First-principles data

## MoSi$_{2}$N$_{4}$/molybdenum sulfide selenide bilayer
HSE06 with r²SCAN's spin-orbit shift results
theoretical lower sheet's gap: 1.94 eV
theoretical upper sheet's gap: 2.40 eV

## zirconium trisulfide/gallium germanium telluride bilayer
HSE06 with r²SCAN's spin-orbit shift results
theoretical lower sheet's gap: 1.58 eV
theoretical upper sheet's gap: 2.01 eV

## MoTeSe/WSeTe bilayer
HSE06 with r²SCAN's spin-orbit shift results
theoretical lower sheet's gap: 1.49 eV
theoretical upper sheet's gap: 1.59 eV

## magnesium iodide/WSSe bilayer
HSE06 with r²SCAN's spin-orbit shift results
theoretical lower sheet's gap: 1.90 eV
theoretical upper sheet's gap: 4.25 eV

## CdPSe3 on MoTe2
HSE06 with r²SCAN's spin-orbit shift results
theoretical lower sheet's gap: 1.37 eV
theoretical upper sheet's gap: 2.37 eV